Computed values

Q: What does optPBE-vdW give for Se substituting for Cl in a sheet of RuTlOCl4 (1 in 16)?
A: The density of states within about 0.4 eV of the Fermi energy is 0.396 states/eV per atom.

Q: What does r²SCAN give for Mg2AlGa3O8 (space group Cm, No. 8)?
A: The theoretical E_gap is 3.63 eV.

Q: What does WC give for Ca3PdAl3Ge2(10-10) (space group P-62m, No. 189) (film 6.0 angstroms in thickness) (remark: doubtful: it includes the strain energy of another functional's geometry)?
A: The γ_surf is 1.27 J m-2.

Task: estimate the optB88-vdW result for a sheet of Pb3CdSSe3 (space group Imm2) (1 layer) (remark: doubtful: it includes the strain energy of another functional's geometry).
Answer: heat of formation -0.45 eV per atom